Computed values

At the r2SCAN+rVV10 level, Bi$_2$Se$_2$S (space group #62) shows a volume of 27.1 Å³/atom. According to hybrid DFT (HSE06), SnCa$_6$O$_8$ (space group #225) has a theoretical band gap of 4.95 eV. According to DFT (r2SCAN), Co2Pt3 (space group I4/mmm) has a magnetic moment of 1.06 μB/atom. According to hybrid DFT (HSE06), ZnCu$_2$SiSeS$_3$ (space group #8) has a theoretical least direct gap of 2.28 eV. According to r2SCAN+rVV10, Al$_2$SiTe (space group #164) has a formation energy of -0.16 eV/atom. At the strained cells' levels (r2SCAN, without spin-orbit coupling) level, ScYSe$_3$ (space group #62) (temperature: 600, bands: hse06, carriers: electrons, doping: 19) shows an electrons' deformation potential of 1.4 eV. According to r2SCAN+rVV10, As4 Ge1 Hg1 In2 (space group I-42m, tetragonal) has a shear modulus of 29 GPa and a Young's modulus of 76 GPa. At the r2SCAN, Reuss's bound at 300 K level, sinoite (Si$_2$ON$_2$) shows a Reuss bulk modulus at 300 K by r2SCAN of 140.5 GPa. According to Boltzmann equation in r2SCAN+U, orthorhombic Mn$_2$Ca$_3$O$_7$ (space group #36) (remark: without scattering by spins) has a ratio of the best direction's lattice thermal conductivity to the worst's at 300 K by the Boltzmann equation in r2SCAN+U of 1.14, a lattice thermal conductivity in r2SCAN+U at 300 K in the worst direction of 4.36 W/(m K) and a mean lattice thermal conductivity at 300 K by the Boltzmann equation in r2SCAN+U of 4.67 W/(m K). According to r2SCAN+rVV10, CoTi6N4 (space group Cmcm) has a density of 5.62 g/cm³, an energy above competing phases of 18 meV/atom, a cohesive energy of 6.48 eV/atom and a states at Fermi level of 0.47 per eV per atom. At the HSE06, intrinsic part, bands filled at 300 K level, TaTiN (space group #129) shows a spin Hall conductivity in HSE06 of -888 ħ/e S/cm and a spin Hall conductivity in HSE06 with the spin along its own flow of 301 ħ/e S/cm. According to DFT (r2SCAN), CaAgF4 (space group I4/mcm) has a bulk modulus of 81 GPa. According to r2SCAN+rVV10, ScSeS (space group C2/m) has a bulk modulus of 74 GPa. According to r2SCAN with the coupling to phonons, Rh$_9$Y$_2$B$_6$ (space group #191) has a Sommerfeld coefficient γ in r2SCAN, with any correction for spin-orbit coupling of 7.85 mJ/(mol K²). At the r2SCAN, from the optical spectrum level, perovskite FeCaO$_3$ (space group #62) shows a plasma energy of the free electrons of 3.48 eV. At the DFT (r2SCAN) level, In6Ti2O13 (space group R-3) shows a lattice thermal conductivity in its best direction at 300 K by the Boltzmann equation in r2SCAN of 4.74 W/(m K). At the r2SCAN+DMFT at 600 K with a fixed double counting, paramagnetic, from the conductivity under 0.5 eV level, Mn$_5$Ge$_3$ (space group #193) shows a plasma energy of the conductivity under 0.5 eV by DMFT of 3.37 eV. At the DFT (r2SCAN) level, LiGe$_2$N$_3$ (space group #36) shows a formation energy of -0.45 eV/atom. At the DFT (r2SCAN) level, La$_5$Se$_7$ (space group #12) shows a least plasma energy over polarisations of 0.85 eV, a ratio of the second-greatest to the greatest of the three principal plasma energies of 0.50, a share of sunlight that a flat surface absorbs of 77 %, a transmittance of daylight through a film 10 nm thick of 80 %, a plasmonic quality −ε1/ε2 at 633 nm of 0.00 and a reflectance at 633 nm of 20 %. At the DFT (r2SCAN) level, Ba5AlI4 (space group I4/m) shows a formation energy of -1.33 eV/atom. At the DFT (r2SCAN) level, MoScO$_4$ (space group #2) shows a bulk modulus of 179 GPa. At the DFT (r2SCAN) level, PdWTi$_2$ (space group #225) (remark: with spin-orbit coupling) shows an energy above competing phases of 84 meV/atom. At the Meep, on r2SCAN+rVV10 level, RhV$_6$Si (space group #200) shows a wire-grid extinction ratio at 365 nm of 34.2 dB and a wire-grid transmittance at 365 nm of 67 %. According to DFT (r2SCAN), NbTi$_3$O$_8$ (space group #10) has a formation energy of -3.18 eV/atom. According to r2SCAN+DMFT at 600 K with a fixed double counting, Fe4Ni5 (space group I4/mmm) (double counting: fixed, bands: r2scan, kelvin: 600) has a resistivity's change with a tenth of the assumed scattering rate of 8 %, a paramagnet's power factor at 600 K by DMFT of 0.2 μW/(cm K²) and a paramagnet's electronic thermal conductivity at 600 K by DMFT of 18.8 W/(m K). At the r2SCAN+rVV10 with the gap of HSE06, with independent particles level, InAlO2 (space group Ima2) shows a film's extinction coefficient k at 365 nm of 1.35 and a film's refractive index n at 365 nm of 2.56. At the hybrid DFT (HSE06) level, GdTbP$_2$O$_8$ (space group #119) shows a density of 5.70 g/cm³ and an energy above competing phases of 1 meV/atom. At the HSE06 with spin-orbit coupling level, Ge$_2$Se (space group #63) shows an inversion energy by HSE06 (negative if inverted) of -0.35 eV, a band gap by HSE06 with spin-orbit coupling of 0.00 eV and a topological band gap by HSE06 of 0.00 eV. At the DFT (r2SCAN) level, FeSc$_3$C$_4$ (space group #71) shows a mean absorption of a small sphere in water from 400 to 700 nm of 14.7 μm² per μm³. At the r2SCAN+rVV10 level, the (010) surface of TaNbB (space group Cmcm) shows a work function of 3.79 eV. According to hybrid DFT (HSE06), Na3TeF (space group Pm-3m) has a magnetic moment of 0.00 μB/atom. According to hybrid DFT (HSE06), TaAl$_3$Sr$_3$Si$_2$O$_{14}$ (space group #150) has a theoretical least direct gap of 6.47 eV, a density of 4.54 g/cm³ and an energy above competing phases of -9 meV/atom.